DFT results

compound; symmetry; case; functional; remark; result
pseudomorphic In₀.₅Ga₀.₅P/GaAs(001); -; "As atom (bonded to 4 Ga at 2.45 to 2.46 Å; 7.7 Å into the GaAs from the interface) in a stack"; HSE06; "one small model of the interface; the alloy is an ordered stand-in"; intrinsic-atomic-orbital (IAO) charge of As (ground state) -0.08 e
monoclinic ZrO2; P21/c; Al on Zr's site next to interstitial H, charge -2; r2SCAN; such values missed their lab check; "initial-state O 1s binding-energy shift from the perfect crystal (one atom 3.0 Å from the defect's centre, the lower in value of 2 sorts there) -0.57 eV; initial-state O 1s binding-energy shift from the perfect crystal (one atom 3.0 Å from the defect's centre, the higher in value of 2 sorts there) -0.39 eV; initial-state O 1s binding-energy shift from the perfect crystal (one atom 3.6 Å from the defect's centre) -0.48 eV; initial-state O 1s binding-energy shift from the perfect crystal (one atom 3.8 Å from the defect's centre, the lower in value of 2 sorts there) -0.90 eV; initial-state O 1s binding-energy shift from the perfect crystal (one atom 3.8 Å from the defect's centre, the higher in value of 2 sorts there) -0.52 eV; initial-state O 1s binding-energy shift from the perfect crystal (one atom 4.0 Å from the defect's centre) -0.35 eV"
amorphous InGaZnO_x (In/Ga/Zn molar ratio 3/1/2); -; "In atom (bonded to 6 O; 3.53 Å from the defect) at an O vacancy (charge +2; the missing O was bonded to 3 In and 1 Zn; nearest metals In at 2.4 Å, In at 2.5 Å, In at 2.6 Å, Zn at 2.8 Å and In at 3.5 Å)"; r2SCAN; "not checked against measurements; a learned potential made the glass; without the cell's charged background, about 0.2 eV higher per unit of positive charge; with the core hole its sign may differ"; "initial-state In 1s binding-energy shift (relative to its element's mean in the defect-free film) -0.34 eV; initial-state In 1s binding-energy shift (relative to the same atom without the defect) 0.02 eV"
InGaZnO4 (R3m) with Si on 6.25% of the In sites (7.7×10²⁰ cm⁻³); -; crystal with Ga and Zn in separate layers, periodic array of neutral dopants, at the undoped r2SCAN lattice, no spin-orbit coupling; TASK on r2SCAN geometries; the same calculation in HSE06 missed its lab check; "Fermi level above the valence band edge 3.480 eV; rise of the absorption edge 0.811 eV; optical effective mass of the electrons 0.406 m_e; unscreened plasma energy 1.61 eV"
Pca2₁ HfO₂ with 6.25% Ti on the cation sites; -; (111) film with ε_xx = ε_yy = -1% in the film plane, one quasirandom Hf₃₀Ti₂O₆₄ supercell, monodomain, index 1 for the long axis, index 3 for the polarization direction relative to fluorite; PBEsol; not checked against measurements; "piezoelectric constant e33 -1.51 C/m²; piezoelectric constant e31 -1.62 C/m²; piezoelectric constant e32 -1.58 C/m²; piezoelectric constant e15 -0.27 C/m²; piezoelectric constant e24 0.75 C/m²"
Rh(C2H4)2Cp adsorbed on Rh(111); -; -; optB88-vdW//rev-vdW-DF2; the same calculation in rev-vdW-DF2 missed its lab check; "formation energy (against Rh(C2H4)2Cp(g)) -1.38 eV; formation energy (against Rh(s), CH4(g) and H2(g)) 8.98 eV"
Mo; Im-3m; O trapped at a vacancy; RPBE on rescaled r2SCAN geometries; not checked against measurements; "log10 of the vacancies per host atom needed to trap half of the O (100 °C) -34.3; log10 of the vacancies per host atom needed to trap half of the O (400 °C) -18.7; log10 of the vacancies per host atom needed to trap half of the O (800 °C) -11.4"
amorphous InGaZnO_x (In/Ga/Zn molar ratio 1/2/1); -; "O atom (bonded to 1 In, 1 Ga and 2 Zn; 3.71 Å from the defect) at an O vacancy (charge 0; the missing O was bonded to 1 In and 2 Ga; nearest metals Ga at 1.4 Å, In at 1.7 Å, Ga at 2.9 Å, Zn at 3.3 Å and Ga at 3.4 Å)"; r2SCAN; "not checked against measurements; a learned potential made the glass; with the core hole its sign may differ"; "initial-state O 1s binding-energy shift (relative to its element's mean in the defect-free film) 0.35 eV; initial-state O 1s binding-energy shift (relative to the same atom without the defect) -0.09 eV"